ordered Mo0.5W2.5Ir2Ni (space group #8), biaxially strained by -1.2% in the (001) plane by r2SCAN → average DOS within approximately ±0.4 eV of the Fermi level 0.697 states/eV per atom, energy relative to the unstrained structure 5.675 meV atom⁻¹, average in-plane stress (σxx + σyy)/2 (tensile > 0) -5.361 GPa
Po3Se8W (space group #166) by HSE06 (remark: doubtful: the average over energy may be far from the value at the Fermi level itself, and can even change the other way) → average DOS within approximately ±0.4 eV of the Fermi level 0.235 states/eV per atom